First-principles data

Task: estimate the r2SCAN result for the (100) surface of Sr3Zr2O7 (I4/mmm).
Answer: surface energy per unit area 1.06 J m⁻²

Q: What does r2SCAN give for a (110)-oriented Y3SnC surface (#221)?
A: The work function is 2.61 eV.

Q: What does r2SCAN+rVV10 give for Ag6ScF12 (R-3)?
A: The V/N is 14.4 Å^3/atom.

Task: estimate the G0W0 with spin-orbit coupling result for CdIn2Ga2P4Se (R3m).
Answer: computed band gap E_g 1.42 eV

Task: estimate the r2SCAN result for Mg4AuTi5O16 (P1).
Answer: shear modulus 59 GPa and elastic modulus 154 GPa

Q: What does r2SCAN give for CoIr (#51)?
A: The shear modulus is 124 GPa and the elastic modulus is 324 GPa.

Task: estimate the HSE06 result for BaRuO4 (#14).
Answer: computed minimum direct energy gap 2.50 eV and computed energy gap including spin-orbit interaction 2.49 eV

Task: estimate the PBEsol result for ZrNiIr (#74).
Answer: V/N 15.0 Å^3/atom

Task: estimate the r2SCAN result for BaThV2O8 (#119).
Answer: enthalpy of formation -3.18 eV per atom

Task: estimate the r2SCAN result for the (102) surface of chalcopyrite CuGaTe2 (I-42d).
Answer: semilocal ionisation potential IP = E_vac − E_V 4.73 eV and EA (semi-local DFT) 4.01 eV

Q: What does r2SCAN give for Ti7Ta(CO3)16 (#2)?
A: The computed band gap E_g is 0.00 eV.

Task: estimate the r2SCAN+rVV10 result for a (101)-oriented NaCdBi surface (#62).
Answer: surface energy per unit area 0.45 J m⁻²

Task: estimate the r2SCAN result for a dilute Mn solute in ZrTi4N (C2/c).
Answer: dissolution energy of manganese 0.00 eV, Mn dissolution enthalpy under solute-saturated conditions 0.24 eV and change in supercell volume due to one Mn atom -6.6 Å^3

Q: What does r2SCAN give for a (001)-oriented TaPd surface (#129)?
A: The surface energy per unit area is 1.95 J m⁻².

When ZrFe4Si2 (P42/mnm) is measured, the density is 6.63 g/cm³.
Q: What does r2SCAN give for ZrFe4Si2 (#58)?
A: The mass per unit volume is 6.55 g/cm³, the decomposition energy (negative if stable) is 19 meV atom⁻¹, the cohesive energy (E_coh) is 5.22 eV per atom and the total DOS at the Fermi energy is 0.53 per eV per atom.

Q: What does r2SCAN give for BiAlO2 (#194)?
A: The mass per unit volume is 8.17 g/cm³, the decomposition energy (negative if stable) is 339 meV atom⁻¹, the cohesive energy (E_coh) is 4.90 eV per atom and the total DOS at the Fermi energy is 0.13 per eV per atom.

Task: estimate the r2SCAN result for ZrCu2Si2 (#139).
Answer: enthalpy of formation -0.50 eV per atom

Task: estimate the r2SCAN+U result for double perovskite Ba2MnMoO6.
Answer: B_0 133 GPa

Task: estimate the G0W0 from r2SCAN result for PbZrO4 (#88).
Answer: computed G0W0 band gap 3.04 eV

Q: What does a fit to the RPA's screening (on r2SCAN's bands) give for ordered Mg0.25Cd0.75Te (#215)?
A: The inverse screening length μ is 1.12 Å⁻¹.

Task: estimate the PBEsol result for NiAs-type NiBi (P63/mmc).
Answer: mass per unit volume 11.79 g/cm³, decomposition energy (negative if stable) 4 meV atom⁻¹ and total DOS at the Fermi energy 0.65 per eV per atom

Q: What does r2SCAN give for DyPdCd2 (Cmcm)?
A: The mass per unit volume is 9.60 g/cm³, the decomposition energy (negative if stable) is -28 meV atom⁻¹ and the total DOS at the Fermi energy is 0.39 per eV per atom.

Q: What does r2SCAN give for Ti5NbIr6 (#71)?
A: The V/N is 15.0 Å^3/atom.

Task: estimate the r2SCAN result for a (120)-oriented Sr24Hf6O35Se surface (#1).
Answer: surface energy per unit area 0.79 J m⁻²